Task: estimate the GGA-PBEsol result for the band of the torsion of OH bonded to Si (2 modes per cell) at the reacting site before the step Hf-O-H* + ZrCl4 → Hf-O-ZrCl3* + HCl (earlier: HfCl4 binds at O-H and loses Cl as HCl, then H2O replaces the grafted group's Cl with OH, releasing HCl (three times)) on α-cristobalite SiO2(101) with 4.9 single silanols per nm² (1.6 nm² cell) (remark: not checked against measurements).
Answer: IR band intensity per simulation cell (electric field along the surface normal) 34 km/mol

Q: What does r2SCAN+rVV10 give for the band of the Ge-H stretch of GeH bonded to B, Ge and two Si (one mode per cell) at the reacting site after the step BH3(g) → BH2* + H* (at the two atoms of one dimer (bare Ge and bare Ge)) on clean (2 × 1) Si(001) surface (in-plane cell area of 2.4 nm²) (remark: not checked against measurements; this method's intensities are noisy on Si and Ge, and weak ones by twofold or more; the product may have lower forms)?
A: The IR band intensity per simulation cell (electric field along the surface normal) is 10 km/mol.

Q: What does rev-vdW-DF2 give for the band of the bend of CH bonded to two C (mixed with the bend of NH bonded to C and Hf; C-C stretch of CH bonded to two C; the 3rd highest in wavenumber of 9 such; one mode per cell) at the reacting site after the step OH* + aniline → NHPh* + H2O on hydroxylated m-HfO₂(1̄11) (2.3 terminal OH and 2.3 μ-OH per nm²) (in-plane cell area of 1.3 nm²) (remark: not checked against measurements; the product may have lower forms)?
A: The IR band intensity per simulation cell (electric field along the surface normal) is 4.4 km/mol.

Q: What does r2SCAN+rVV10 give for the band of the N-H stretch of NH bonded to two Si (9 modes per cell) on β-Si3N4(0001) with 6.0 Si-H and 6.0 NH per nm² (in-plane cell area of 1.5 nm²) (remark: not checked against measurements)?
A: The IR band intensity per simulation cell (electric field along the surface normal) is 49 km/mol.